monoclinic NaH2ICl8 [C2/m]; r2SCAN+rVV10; occupation n_1s per H atom: 0.4; hydrogen 1s band centre (filled states only, valence band top at zero): -4.93 eV; occupation n_5p per I atom: 3.3; occupation n_3p per Cl atom: 5.4; chlorine 3p band centre (filled states only, valence band top at zero): -1.56 eV
La2PdPt4Ga3 [P-4m2]; r²SCAN; hyperbolic bandwidth: 0.00 eV; avg. Im ε_inter for λ from 800 to 2500 nm: 45
K4AgCl6 [P4/mnc]; r2SCAN+rVV10; net spin moment: 0.00 μB per atom
tetragonal Zn2SrGe2 [I4/mmm]; r²SCAN; resistivity × MFP, worst axis: 23.0 ×10⁻¹⁶ Ω m²
Li3Ge3P7 [P21/m]; r²SCAN; formation energy: -0.33 eV/atom
triclinic C3H14F5N [P-1]; r2SCAN+rVV10; average volume per atom: 8.2 Å3/atom
rhombohedral Np3LiRb3Se8 [R-3m]; r2SCAN+rVV10; mean Bader atomic volume of rubidium: 29.3 Å³; mean Bader atomic volume of lithium: 4.3 Å³; mean Bader atomic volume of neptunium: 20.4 Å³; mean Bader atomic volume of selenium: 39.0 Å³
orthorhombic BiLa4TeS2 [Imma]; r2SCAN+rVV10; Fermi-level density of states: 0.50 per eV per atom
tetragonal CoZr2H5 [P4/ncc]; r²SCAN; main component Vzz of the EFG tensor at Zr: -1.28 ×10²¹ V/m²; EFG asymmetry parameter η at the Zr site: 0.59; unsigned quadrupole coupling constant (QCC) of Zr: 5.45 MHz; highest Zr NQR frequency: 1.54 MHz; main component Vzz of the EFG tensor at Co: 0.09 ×10²¹ V/m²; EFG asymmetry parameter η at the Co site: 0.00
monoclinic AuIrS2O8 [C2/m]; HSE; calculated direct gap Eg^dir: 3.22 eV; calculated band gap with SOC: 3.19 eV; calculated minimum direct band gap with spin-orbit coupling: 3.19 eV
orthorhombic Pd3GeAs [Pmc2_1]; r²SCAN; Pd–As nearest-neighbor distance: 2.44 Å; Pd–Ge nearest-neighbor distance: 2.44 Å
monoclinic C14H12MnN2O6 [P2_1/c]; r2SCAN+rVV10; average Bader charge of N: -0.51 e; average Bader charge of H: 0.27 e; average Bader charge of Mn: 1.62 e; average Bader charge of C: 0.28 e; average Bader charge of O: -1.28 e
AgCu3Cr4O12 [Im-3]; r2SCAN+U; mean Bader atomic volume of silver: 14.0 Å³; mean Bader atomic volume of copper: 8.5 Å³; mean Bader atomic volume of chromium: 7.0 Å³; mean Bader atomic volume of oxygen: 10.1 Å³
rhombohedral Al2Pd7Ba3 [R-3m]; r²SCAN; ħω_p (intraband, unscreened): 3.20 eV; smallest eigenvalue of the unscreened plasma frequency tensor: 2.67 eV; lowest bulk plasmon energy: 16.80 eV; LSPR quality factor −ε′/ε″ (λ = 633 nm): 0.02; αs (opaque sample): 46 %; visible light transmission (VLT) through a 10 nm film: 30 %
orthorhombic CuRh5Zr6 [Immm]; r²SCAN; average Bader charge of Zr: 1.54 e; average Bader charge of Rh: -1.66 e; average Bader charge of Cu: -0.94 e
Cr3Fe [P2/m]; r²SCAN; main component Vzz of the EFG tensor at Fe: -0.52 ×10²¹ V/m²; EFG asymmetry parameter η at the Fe site: 0.43